[OFR2] Nb2AlSb3 (space group P-4m2), neutral He interstitial, 24-atom cell, from the pure elements (remark: doubtful: it includes the strain energy of another functional's geometry): formation enthalpy = 2.61 eV
[DFT-r2SCAN] NiBi2O6 (space group Pnnm), neutral vacancy on the Ni sublattice (VNi), 36-atom host supercell, chemical potentials taken from the elemental phases: formation enthalpy = 5.84 eV
[TM] NbVRu2 (space group P4/mmm), neutral vacancy on the Nb sublattice (v(Nb)), 32-atom host supercell, chemical potentials taken from the elemental phases (remark: doubtful: it includes the strain energy of another functional's geometry): formation enthalpy = 3.09 eV
[DFT-r2SCAN] HfTiBi (space group Pnma), neutral Bi-on-Hf antisite (BiHf), 24-atom host supercell, chemical potentials taken from the elemental phases: formation enthalpy = 2.30 eV
[r2SCAN+SOC] KLaGeSe4 (space group P21), neutral vacancy on the Se sublattice (VSe) (site 2 of 4), 28-atom host supercell, chemical potentials taken from the elemental phases (remark: doubtful: it includes the strain energy of another functional's geometry): formation enthalpy = 1.55 eV
[DFT-r2SCAN] In4GaAlN6 (space group P3), neutral vacancy on the N sublattice (VN) (next to 1 Ga and 3 In), 36-atom host supercell, chemical potentials taken from the elemental phases: formation enthalpy = 1.93 eV
[DFT-HSE06] Ca2Pt2Ge (space group Fdd2), neutral vacancy on the Pt sublattice (VPt), 30-atom host supercell, chemical potentials taken from the elemental phases (remark: doubtful: it includes the strain energy of another functional's geometry): formation enthalpy = 2.32 eV
[DFT-r2SCAN] CeOsSi3 (space group I4mm), neutral vacancy on the Ce sublattice (VCe), 25-atom host supercell, chemical potentials taken from the elemental phases: formation enthalpy = 4.95 eV